Simulation summary

Q: What does HSE06 hybrid DFT give for Be$_{Ga}$ (site 2 of 2) in calcium gallium oxide CaGa$_4$O$_7$ [C2/c] (1 in 8) (remark: doubtful: a hybrid seldom loses a moment, so this one has probably kept a false state from its start)?
A: The calculated largest eigenvalue gap in the neighborhood of the Fermi level is 3.909 eV, the calculated gap between the highest occupied and lowest unoccupied levels is 0.000 eV, the total spin magnetic moment of the cell is 0.000 Bohr magnetons and the maximum atom-resolved spin moment is 0.267 Bohr magnetons.

Task: estimate the r2SCAN meta-GGA result for the Pd$_4$SiP (110) surface [I4$_1$/amd] (6.0 Å film) (remark: doubtful).
Answer: density of states N(E) averaged over approximately E$_F$ ± 0.2 eV 0.462 states/eV per atom

Q: What does DFT (PBEsol) give for Co substituting for Zn in MgZnSn [Cmc21] (1 in 8) (remark: doubtful: it relaxed to a cell whose proportions differ from the given one's by over 8%)?
A: The ΔE$_{sub}$ is 0.01 eV.

Task: estimate the r2SCAN+SOC result for Br substituting for S (next to 1 Ga and 2 In) in InGaS2Se [Cm] (1 in 12) (remark: doubtful: it includes the strain energy of another functional's geometry).
Answer: ΔE$_{sub}$ 1.47 eV